Simulation summary

formula; system; functional; remark; electron affinity [eV]
MoS2; freestanding sheet, +2% biaxial strain in its plane; GGA-PBEsol; -; 4.51
NaSbBr4; sheet; r²SCAN; -; 4.72
Pb2SSe; sheet, +2% biaxial strain in its plane; GGA-PBE; doubtful; 3.09
GaP; freestanding sheet; GGA-PBE; -; 4.12